First-principles data

Formula, Method, Interfacial energy [J/m²]
Os/Ga2AsP(001) metal-semiconductor junction, r²SCAN, 2.00
YNi on Si(111), r²SCAN, -1.15
Cr3Si/BP(110) metal-semiconductor junction, r²SCAN, 2.54
ScAu/6H-SiC(0001) metal-semiconductor junction, r²SCAN, 1.56
Li/AlGaN2(000-1) metal-semiconductor junction, r²SCAN, -0.20
YSb/ZnO(000-1) metal-semiconductor junction, r²SCAN, -2.29
Tm/β-Ga2O3(001) metal-semiconductor junction, r²SCAN, -7.28
NbGa3 on AlGaN2(000-1), r²SCAN, 1.27
Cu/AlAs(001) metal-semiconductor junction, r²SCAN, 1.37
"V5Si3/Si(110) metal-semiconductor junction, with interfacial Pd", r²SCAN, 1.09
Pd5In3 on InAlP2(001), r²SCAN, 0.83
TiOs/diamond(001) metal-semiconductor junction, r²SCAN, 3.93
YIr2/diamond(111) metal-semiconductor junction, r²SCAN, 3.75
RhSi on Ge(001), r²SCAN, 1.15
Ti3AlC2/GaN(000-1) metal-semiconductor junction, r²SCAN, -1.75
ZrSi2/CdSe(0001) metal-semiconductor junction, r²SCAN, -0.73